Calculated properties

Hf2V3Co in #166, neutral hafnium-on-vanadium antisite (Hf(V)), 24-site supercell; r²SCAN; DOS within ~0.4 eV of EF 0.927 states/eV per atom
PtPd2Al in I4/mcm; r²SCAN; lattice parameter a 5.386 Å; unit-cell edge length c 8.033 Å
Cs2Rh2NiS4, (110)-cut slab, ~8 Å thick, indexed on the ordered crystal's axes; PBEsol; net spin moment 0.08 μB/atom
MgSc2B6 in #191; r²SCAN; volume per atom 9.9 Å³/atom
NiCu4Al5 in P4/mmm, (101) surface, 11.6 Å film; HSE06 (remark: doubtful: it includes the strain energy of another functional's geometry); E_surf 1.37 J/m²
BaAgBi in P63/mmc, Ca substituting for Ba, 1 in 8; WC; substitutional energy 0.67 eV
Chevrel-phase YMo6S8 in R-3; r²SCAN; lattice parameter a 9.141 Å; unit-cell edge length c 11.32 Å [experiment: a = 9.08, c = 11.25 Å (rhombohedral, hexagonal axes)]
Ir2NiO6 in #136, (001) slab, film 13.9 angstroms in thickness; HSE12s; net spin moment 0.37 μB/atom
Hf3FePt12 in #123, neutral platinum-on-hafnium antisite (Pt(Hf)) (site 1 of 2), 32-site supercell; rMS-RPBEl; DOS within ~0.4 eV of EF 0.675 states/eV per atom; spin polarization ratio near the Fermi energy -12.22 %; largest local spin magnetic moment μ_spin 3.586 Bohr magnetons
zinc blende ZnSe in #216, nickel substitutional on zinc (Ni(Zn)), 6.25% Ni-doped; PBEsol+DMFT; maximum PM-phase persistent d-shell moment 0.860 Bohr magnetons; largest instantaneous d-shell moment m_inst 1.104 Bohr magnetons
La3Y12Sc in #123, strontium substitutional on lanthanum (Sr(La)) (site 2 of 2), substituted fraction x = 1/6; r²SCAN (remark: doubtful: it includes the strain energy of another functional's geometry); substitutional energy 0.70 eV
BeCN2 in I-42d; MACE-MPA-0+D3(BJ) (machine-learned potential); volume per atom 9.5 Å³/atom